Calculated properties

We ran r2SCAN+rVV10 on an m-ZrO2 (110) slab in vacuum (P21/c, 8 cation layers) (NH substituted for O on both faces, 3 per face per 39 Å² cell) (remark: not checked against measurements) and found that its surface relaxation of the metal-layer spacing d_1,2 compared with the bulk crystal (first layer outermost, mean of both surfaces) is -9.9 %, its surface relaxation of the metal-layer spacing d_2,3 compared with the bulk crystal (first layer outermost, mean of both surfaces) is 2.0 %, its surface relaxation of the metal-layer spacing d_3,4 compared with the bulk crystal (first layer outermost, mean of both surfaces) is -2.4 % and its surface relaxation of the metal-layer spacing d_4,5 compared with the bulk crystal (first layer outermost, mean of both surfaces) is 1.5 %.